With r2SCAN, we obtain for Ir3Si2 in #164 a logarithmic average phonon frequency ω_log in r2SCAN of 16.5 meV and a λ⟨ω²⟩ (r2SCAN) of 109 meV².

Calculations on CaTaN2 in #166 with r2SCAN yield a logarithmic average phonon frequency ω_log in r2SCAN of 18.0 meV, a r2SCAN London penetration depth λL in the clean limit of 55 nm, a ξ_clean (r²SCAN) of 22 nm, a r2SCAN superconducting gap anisotropy on the Fermi surface of 26 % and a λ⟨ω²⟩ (r2SCAN) of 1296 meV².

Calculations on TiTaRu2 in Fm-3m with r2SCAN yield a logarithmic average phonon frequency ω_log in r2SCAN of 17.0 meV, a r2SCAN London penetration depth λL in the clean limit of 53 nm, a ξ_clean (r²SCAN) of 51 nm, a r2SCAN superconducting gap anisotropy on the Fermi surface of 58 % and a λ⟨ω²⟩ (r2SCAN) of 267 meV².

With r2SCAN, we obtain for Ti2ZnN in #63 a logarithmic average phonon frequency ω_log in r2SCAN of 24.1 meV, a r2SCAN London penetration depth λL in the clean limit of 77 nm, a ξ_clean (r²SCAN) of 336 nm and a λ⟨ω²⟩ (r2SCAN) of 540 meV².

With r2SCAN, we obtain for Ti3C2N in Immm a logarithmic average phonon frequency ω_log in r2SCAN of 45.8 meV, a r2SCAN London penetration depth λL in the clean limit of 43 nm, a ξ_clean (r²SCAN) of 1265 nm and a λ⟨ω²⟩ (r2SCAN) of 1125 meV².

Calculations on Nb2SnC MAX phase in P63/mmc with r2SCAN yield a logarithmic average phonon frequency ω_log in r2SCAN of 22.7 meV, a r2SCAN London penetration depth λL in the clean limit of 43 nm, a ξ_clean (r²SCAN) of 566 nm, a r2SCAN superconducting gap anisotropy on the Fermi surface of 55 % and a λ⟨ω²⟩ (r2SCAN) of 534 meV².

With r2SCAN, we obtain for Ru3Pt in P-6m2 a logarithmic average phonon frequency ω_log in r2SCAN of 19.0 meV, a r2SCAN London penetration depth λL in the clean limit of 34 nm, a ξ_clean (r²SCAN) of 1323 nm and a λ⟨ω²⟩ (r2SCAN) of 181 meV².

With r2SCAN, we obtain for A15 Mo3Ge in Pm-3n a logarithmic average phonon frequency ω_log in r2SCAN of 22.7 meV, a r2SCAN London penetration depth λL in the clean limit of 41 nm, a ξ_clean (r²SCAN) of 480 nm, a r2SCAN superconducting gap anisotropy on the Fermi surface of 37 % and a λ⟨ω²⟩ (r2SCAN) of 273 meV².

With r2SCAN, we obtain for Hf2NbTe2 in I4/mmm a logarithmic average phonon frequency ω_log in r2SCAN of 13.4 meV, a r2SCAN London penetration depth λL in the clean limit of 66 nm, a ξ_clean (r²SCAN) of 3383 nm and a λ⟨ω²⟩ (r2SCAN) of 97 meV².